a-HfO<sub>2</sub> (6.7 OH/nm²), reaction [C8H17O3P]* + HfCl4 → Cl* + [C8H17O3P]HfCl3* at a full inhibitor layer of octylphosphonic acid (bound by OctPO3H2 + OH* → PC8H17O3* + H* + H2O; 5.0 per nm²), 1.19 nm² cell, gas at 10 Pa by transition-state theory on optB88-vdW//r2SCAN+rVV10 (remark: not checked against measurements; one patch of a glass that a learned potential made; the reference layer relaxed to a lower form; the top may be a constrained point on the way into the layer; with estimated vibrations) => k<sub>B</sub> T² d ln k/dT for the reaction from the adsorbed state at 250 °C 1.89 eV, log k (base 10, k in s⁻¹) for the surface reaction from the adsorbed state at 250 °C -6.8, log10 of the backward rate constant (s⁻¹) at 250 °C 5.5, log₁₀ of the forward reaction rate per surface site (s⁻¹) at 250 °C, back reaction ignored -15.5